First-principles data

[r2SCAN] C on Hf's site near the interface of monoclinic HfO2(001) on amorphous SiO2, interface 2 + 0.4 Å into m-HfO₂, 7 oxygen neighbours (remark: one site in one model; includes a wider rearrangement of the stack; its depth differs with its charge; the same calculation in HSE06 missed its lab check): transition level above valence band of monoclinic HfO2 (0/-2) = 3.66 eV